First-principles data

## polar orthorhombic Hf0.5Zr0.5O2 (space group 29) with cation-site Ca at 6.25% and compensating O vacancies on 3.12% of the O sublattice, no applied stress, random alloy modelled by one Hf15Zr15Ca2O62 SQS, single-domain, axis convention: 1 the longest axis, 3 parallel to P on the fluorite-referenced branch
r2SCAN meta-GGA results
remark: not checked against measurements
elastic stiffness coefficient c44 (Voigt notation): 83 GPa
elastic stiffness coefficient c55 (Voigt notation): 72 GPa
elastic stiffness coefficient c66 (Voigt notation): 104 GPa